Calculated properties

Within a mean-field microkinetic model on RPBE//rev-vdW-DF2 (worse than guessing on published processes), the TiBr₄/AlH(CH₃)₂ thermal ALD process for TiAl on Al-terminated γ-TiAl(110) (doses: 10 Pa for 2 s then 100 Pa for 10 s, with 5 s purges) (remark: this model missed its lab check; some by-products' volatility is assumed; saturation is unsure, as dense layers rebuild the surface; no growth of TiAl, with solid TiH2 favoured; that may be false, as this functional puts deposition too far uphill) is found to have a net Al GPC at 100 °C of 0.00 atoms/nm² and a net Ti GPC at 100 °C of 0.00 atoms/nm².
Within a mean-field microkinetic model on rev-vdW-DF2 (worse than guessing on published processes), the IrF₆/AlH₃(N(CH₃)₃) thermal ALD process for IrAl on Al/Ir-terminated IrAl(110) (doses: 10 Pa for 2 s then 100 Pa for 10 s, with 5 s purges) (remark: this model missed its lab check; some by-products' volatility is assumed; saturation is unsure, as dense layers rebuild the surface; no growth of IrAl, with solid AlF3 favoured; that may be false, as this functional puts deposition too far uphill; the co-reactant alone keeps depositing its own metal) is found to have a net Al GPC at 200 °C of 0.00 atoms/nm², a net Ir GPC at 200 °C of 0.00 atoms/nm², a net Al GPC at 300 °C of 0.00 atoms/nm² and a net Ir GPC at 300 °C of 0.00 atoms/nm².